First-principles data

w-AlN, Si_N center, total magnetization (μB): 1 for q = 0, 0 for q = -1 / HSE06 hybrid DFT (remark: such values missed their lab check) / reorganisation energy λ for q = 0, starting at the q = -1 equilibrium geometry 0.68 eV / Huang–Rhys factor for lattice relaxation after the charge-state change -1 → 0, evaluated in charge state 0 12 / effective phonon energy ħΩ in charge state 0, along the 0/-1 configuration coordinate 47 meV / reorganisation energy λ for q = -1, starting at the q = 0 equilibrium geometry 0.70 eV / Huang–Rhys factor for lattice relaxation after the charge-state change 0 → -1, evaluated in charge state -1 12 / effective phonon energy ħΩ in charge state -1, along the 0/-1 configuration coordinate 48 meV
α-quartz SiO₂ (P3₂21), As_Si-V_O complex, net spin moment: 0 μB for charge +1, 1 μB for charge 0, metastable defect configuration for charge 0 / DD-r2SCAN (remark: from an extrapolated curve; such values missed their lab check) / reorganisation energy λ for q = 0, starting at the q = +1 equilibrium geometry 4.24 eV
beta-Si₃N₄ (P6₃/m), Hᵢ-Oᵢ complex, total magnetization (μB): 0 for q = +1, 1 for q = 0 / DD-r2SCAN (remark: one charge is never the lowest (negative U); from an extrapolated curve; such values missed their lab check) / reorganisation energy λ for q = +1, starting at the q = 0 equilibrium geometry 2.99 eV / Huang–Rhys factor for lattice relaxation after the charge-state change 0 → +1, evaluated in charge state +1 28
monoclinic ZrO2 (P21/c), Te on O's site, on the O site with 3 Zr neighbours at a mean 2.09 Å, net spin 1 μB at charge +1 and 0 μB at charge 0 / r2SCAN meta-GGA (remark: it has rearranged away from the named sites; one charge is never the lowest (negative U); such values missed their lab check) / reorganisation energy λ for q = +1, starting at the q = 0 equilibrium geometry 0.88 eV / Huang–Rhys factor for lattice relaxation after the charge-state change 0 → +1, evaluated in charge state +1 30 / effective phonon energy ħΩ in charge state +1, along the +1/0 configuration coordinate 23 meV / reorganisation energy λ for q = 0, starting at the q = +1 equilibrium geometry 1.01 eV / Huang–Rhys factor for lattice relaxation after the charge-state change +1 → 0, evaluated in charge state 0 33 / effective phonon energy ħΩ in charge state 0, along the +1/0 configuration coordinate 25 meV
HfSiO₄ (I4₁/amd), P_Si center, total magnetization (μB): 1 for q = 0, 0 for q = -1 / DD-r2SCAN (remark: one charge is never the lowest (negative U); it has rearranged away from the named sites; such values missed their lab check) / reorganisation energy λ for q = 0, starting at the q = -1 equilibrium geometry 3.18 eV / reorganisation energy λ for q = -1, starting at the q = 0 equilibrium geometry 2.51 eV
alpha-Al₂O₃ (R-3c), Rhᵢ center, total magnetization (μB): 1 for q = 0, 0 for q = -1 / r2SCAN meta-GGA (remark: such values missed their lab check) / reorganisation energy λ for q = 0, starting at the q = -1 equilibrium geometry 1.93 eV / reorganisation energy λ for q = -1, starting at the q = 0 equilibrium geometry 1.87 eV
Si-I, Scᵢ center, total magnetization (μB): 2 for q = +1, 3 for q = 0 / DD-r2SCAN (remark: the spin is unsure; such values missed their lab check) / reorganisation energy λ for q = +1, starting at the q = 0 equilibrium geometry 0.06 eV / Huang–Rhys factor for lattice relaxation after the charge-state change 0 → +1, evaluated in charge state +1 2.1 / effective phonon energy ħΩ in charge state +1, along the +1/0 configuration coordinate 28 meV / reorganisation energy λ for q = 0, starting at the q = +1 equilibrium geometry 0.05 eV / Huang–Rhys factor for lattice relaxation after the charge-state change +1 → 0, evaluated in charge state 0 1.9 / effective phonon energy ħΩ in charge state 0, along the +1/0 configuration coordinate 27 meV
indium gallium zinc oxide InGaZnO₄ (P2/m), Hf_In-V_O complex, In and O sites in an ordered cation arrangement, the In site with 6 O neighbours (mean distance 2.19 Å), the O site with 3 In + 1 Zn (mean distance 2.12 Å), net moment of 1 μB in charge state +2 and 0 μB in charge state +1, taking the metastable configuration of charge state +2 / r2SCAN meta-GGA (remark: one charge is never the lowest (negative U); the pair isn't bound at some charges; from an extrapolated curve; such values missed their lab check) / reorganisation energy λ for q = +1, starting at the q = +2 equilibrium geometry 0.90 eV
bixbyite In₂O₃, Ni_In center, In site with 6 O ligands, mean bond length 2.18 Å, net spin moment 1 μB when the charge is 0 and 2 μB when it is -1 / r2SCAN meta-GGA (remark: such values missed their lab check) / reorganisation energy λ for q = 0, starting at the q = -1 equilibrium geometry 0.83 eV / Huang–Rhys factor for lattice relaxation after the charge-state change -1 → 0, evaluated in charge state 0 19 / effective phonon energy ħΩ in charge state 0, along the 0/-1 configuration coordinate 39 meV / reorganisation energy λ for q = -1, starting at the q = 0 equilibrium geometry 0.95 eV / Huang–Rhys factor for lattice relaxation after the charge-state change 0 → -1, evaluated in charge state -1 24 / effective phonon energy ħΩ in charge state -1, along the 0/-1 configuration coordinate 35 meV
4H-SiC, B_C center, C(k) site, total magnetization 1 μ_B (q = 0) and 0 μ_B (q = -1) / DD-r2SCAN (remark: such values missed their lab check) / reorganisation energy λ for q = 0, starting at the q = -1 equilibrium geometry 0.35 eV / Huang–Rhys factor for lattice relaxation after the charge-state change -1 → 0, evaluated in charge state 0 5.0 / effective phonon energy ħΩ in charge state 0, along the 0/-1 configuration coordinate 60 meV / reorganisation energy λ for q = -1, starting at the q = 0 equilibrium geometry 0.44 eV / Huang–Rhys factor for lattice relaxation after the charge-state change 0 → -1, evaluated in charge state -1 5.8 / effective phonon energy ħΩ in charge state -1, along the 0/-1 configuration coordinate 69 meV
diamond-cubic Ge, S_Ge center, total magnetization (μB): 0 for q = +2, 1 for q = +1 / HSE06 hybrid DFT (remark: such values missed their lab check) / reorganisation energy λ for q = +2, starting at the q = +1 equilibrium geometry 0.03 eV / Huang–Rhys factor for lattice relaxation after the charge-state change +1 → +2, evaluated in charge state +2 1.3 / effective phonon energy ħΩ in charge state +2, along the +2/+1 configuration coordinate 20 meV / reorganisation energy λ for q = +1, starting at the q = +2 equilibrium geometry 0.02 eV / Huang–Rhys factor for lattice relaxation after the charge-state change +2 → +1, evaluated in charge state +1 1.2 / effective phonon energy ħΩ in charge state +1, along the +2/+1 configuration coordinate 20 meV
ferroelectric orthorhombic HfO₂, V_Hf center, total magnetization (μB): 1 for q = -1, 0 for q = -2 / HSE06 hybrid DFT (remark: such values missed their lab check) / reorganisation energy λ for q = -1, starting at the q = -2 equilibrium geometry 1.45 eV / Huang–Rhys factor for lattice relaxation after the charge-state change -2 → -1, evaluated in charge state -1 37 / effective phonon energy ħΩ in charge state -1, along the -1/-2 configuration coordinate 35 meV / reorganisation energy λ for q = -2, starting at the q = -1 equilibrium geometry 1.61 eV / Huang–Rhys factor for lattice relaxation after the charge-state change -1 → -2, evaluated in charge state -2 39 / effective phonon energy ħΩ in charge state -2, along the -1/-2 configuration coordinate 37 meV
wurtzite ZnO (P6₃mc), N_O center, total magnetization (μB): 1 for q = 0, 0 for q = -1 / HSE06 hybrid DFT (remark: this level is far from its measurements; such values missed their lab check) / reorganisation energy λ for q = 0, starting at the q = -1 equilibrium geometry 0.67 eV / Huang–Rhys factor for lattice relaxation after the charge-state change -1 → 0, evaluated in charge state 0 21 / effective phonon energy ħΩ in charge state 0, along the 0/-1 configuration coordinate 26 meV / reorganisation energy λ for q = -1, starting at the q = 0 equilibrium geometry 0.74 eV / Huang–Rhys factor for lattice relaxation after the charge-state change 0 → -1, evaluated in charge state -1 22 / effective phonon energy ħΩ in charge state -1, along the 0/-1 configuration coordinate 28 meV
ordered Hf₀.₅Zr₀.₅O₂ (Pc), Co_Hf center, total magnetization (μB): 4 for q = -1, 3 for q = -2 / r2SCAN meta-GGA (remark: such values missed their lab check) / reorganisation energy λ for q = -1, starting at the q = -2 equilibrium geometry 0.84 eV / Huang–Rhys factor for lattice relaxation after the charge-state change -2 → -1, evaluated in charge state -1 19 / effective phonon energy ħΩ in charge state -1, along the -1/-2 configuration coordinate 35 meV / reorganisation energy λ for q = -2, starting at the q = -1 equilibrium geometry 1.03 eV / Huang–Rhys factor for lattice relaxation after the charge-state change -1 → -2, evaluated in charge state -2 24 / effective phonon energy ħΩ in charge state -2, along the -1/-2 configuration coordinate 36 meV
hexagonal GaN, Mn_Ga center, total magnetization (μB): 4 for q = 0, 5 for q = -1 / HISS (remark: such values missed their lab check) / reorganisation energy λ for q = 0, starting at the q = -1 equilibrium geometry 0.71 eV / Huang–Rhys factor for lattice relaxation after the charge-state change -1 → 0, evaluated in charge state 0 11 / effective phonon energy ħΩ in charge state 0, along the 0/-1 configuration coordinate 60 meV / reorganisation energy λ for q = -1, starting at the q = 0 equilibrium geometry 0.81 eV / Huang–Rhys factor for lattice relaxation after the charge-state change 0 → -1, evaluated in charge state -1 13 / effective phonon energy ħΩ in charge state -1, along the 0/-1 configuration coordinate 58 meV
beta-Ga₂O₃, Ag_Ga center, Ga site with 6 O ligands, mean bond length 2.00 Å, net spin moment 0 μB when the charge is +2 and 1 μB when it is +1 / HSE06 hybrid DFT (remark: such values missed their lab check) / reorganisation energy λ for q = +2, starting at the q = +1 equilibrium geometry 0.89 eV / Huang–Rhys factor for lattice relaxation after the charge-state change +1 → +2, evaluated in charge state +2 18 / effective phonon energy ħΩ in charge state +2, along the +2/+1 configuration coordinate 42 meV / reorganisation energy λ for q = +1, starting at the q = +2 equilibrium geometry 0.98 eV / Huang–Rhys factor for lattice relaxation after the charge-state change +2 → +1, evaluated in charge state +1 22 / effective phonon energy ħΩ in charge state +1, along the +2/+1 configuration coordinate 37 meV
zinc-blende Ge₀.₅Si₀.₅ (F-43m), Ag_Ge center / DD-RSH-CAM (remark: unreliable, as a larger cell changes the relaxation energy greatly) / relaxation energy E_rel (hole capture, initial charge -1) 0.15 eV / ⟨ħω⟩ (h⁺ capture, initial q = -1) 34 meV
diamond (C), Be_C center, total magnetization (μB): 3 for q = +1, 2 for q = 0 / r2SCAN meta-GGA (remark: the spin is unsure; one charge would lose its carrier to a band; such values missed their lab check) / reorganisation energy λ for q = 0, starting at the q = +1 equilibrium geometry 0.13 eV